First-principles data

formula, method, remark, result
film of orthorhombic Ir2Si(100) on hexagonal Si3N4(10-10), r2SCAN+rVV10, this method failed a lab check: work of separation, work of separation 3.25 J m⁻²
film of cubic Fe(110) on orthorhombic MoO3(100), r2SCAN+rVV10, this method failed a lab check: work of separation, work of separation 2.04 J m⁻²
film of orthorhombic CaTi2O4(001) on hexagonal MoSe2(0001), r2SCAN+rVV10, this method failed a lab check: work of separation, work of separation 1.18 J m⁻²
Fm-3m LaSb(100) on P2/c MgWO4(11-1), r2SCAN+rVV10, this method failed a lab check: work of separation, work of separation 0.72 J m⁻²
CuPd(110) bonded to Ta2O5(110), r2SCAN+rVV10, this method failed a lab check: a work of adhesion's change between two substrates, work of separation 1.19 J m⁻²; adhesion work (no more than twice the surface energy of the metal) 1.19 J m⁻²; contact angle 113 °
I4/mcm Mo5Si3(100) on Ia-3 Sc2O3(100), r2SCAN+rVV10, this method failed a lab check: work of separation, work of separation 1.97 J m⁻²
Na(110) bonded to Nb-terminated NbB2(0001), r2SCAN+rVV10, -, work of separation 1.44 J m⁻²; adhesion work (no more than twice the surface energy of the metal) 0.53 J m⁻²; contact angle 0 °; metal–substrate distance 2.88 Å
I4/mmm SnF4(001) on P63mc CdS(10-10), r2SCAN+rVV10, -, work of separation 0.24 J m⁻²; shortest distance across the interface 2.90 Å; interface dipole (ID) 0.75 eV
film of hexagonal WSe2(0001) on stannite Ag2ZnSnS4(001), r2SCAN+rVV10, -, work of separation 0.40 J m⁻²; shortest distance across the interface 2.72 Å; interface dipole (ID) -0.50 eV
Im-3m Ta(100) on Pnma LaYO3(100), r2SCAN+rVV10, this method failed a lab check: work of separation, work of separation 2.40 J m⁻²
film of orthorhombic BaNb2O6(010) on monoclinic Cu2SiSe3(010), r2SCAN+rVV10, -, work of separation 1.02 J m⁻²; shortest distance across the interface 1.65 Å; interface dipole (ID) -1.20 eV
film of rhombohedral SrSn2As2(0001) on cubic CeO2(111), r2SCAN+rVV10, this method failed a lab check: work of separation, work of separation 0.39 J m⁻²
R-3m Ba3V2O8(01-12) on Pmc21 AlInN2(100) [wurtzite (11-20)], r2SCAN+rVV10, -, work of separation 1.13 J m⁻²; shortest distance across the interface 1.89 Å; interface dipole (ID) -2.20 eV
Fm-3m Ac(111) on P63/m Nb3Se4(10-10), r2SCAN+rVV10, -, work of separation 1.82 J m⁻²; shortest distance across the interface 2.97 Å; ΔΦ (Ac relative to Nb3Se4) -1.84 eV
film of TaN(10-10) (P-6m2) on orthorhombic FeAl6(001), r2SCAN+rVV10, -, work of separation 1.99 J m⁻²; shortest distance across the interface 1.81 Å; ΔΦ (TaN relative to FeAl6) 0.95 eV
film of cubic La2Hf2O7(110) on trigonal SrMg2As2(0001), r2SCAN+rVV10, -, work of separation 0.86 J m⁻²; shortest distance across the interface 1.99 Å; interface dipole (ID) -0.92 eV
film of cubic TiIr3(110) on orthorhombic Ca2SnO4(101), r2SCAN+rVV10, this method failed a lab check: work of separation, work of separation 2.07 J m⁻²
film of tetragonal Ba2HfS4(001) on cubic CsHgF3(100), r2SCAN+rVV10, -, work of separation 1.38 J m⁻²; shortest distance across the interface 2.38 Å; interface dipole (ID) -1.29 eV
film of tetragonal BaSrTi2O6(110) [perovskite (100)] on tetragonal BaTiO3(100), r2SCAN+rVV10, -, work of separation 2.79 J m⁻²; shortest distance across the interface 1.95 Å; interface dipole (ID) -3.29 eV
film of D022 NbGa3(001) on tetragonal Ba3In2O6(001), r2SCAN+rVV10, this method failed a lab check: work of separation, work of separation 0.84 J m⁻²
film of cubic CoSi(100) on cubic ZnSe(110), r2SCAN+rVV10, this method failed a lab check: work of separation, work of separation 0.97 J m⁻²
film of tetragonal AlGaAs2(100) [zincblende (110)] on tetragonal CuAlSe2(110), r2SCAN+rVV10, -, work of separation 1.55 J m⁻²; minimum film–substrate interatomic distance 2.33 Å; interfacial dipole step Δ_dip -0.04 eV
film of cubic Ir(111) on hexagonal LiPd(0001), r2SCAN+rVV10, -, work of separation 3.79 J m⁻²; shortest distance across the interface 2.67 Å; ΔΦ (Ir relative to LiPd) 1.83 eV
film of MAX-phase Ti2AlN(0001) on orthorhombic Rb2S3(010), r2SCAN+rVV10, this method failed a lab check: work of separation, work of separation 3.48 J m⁻²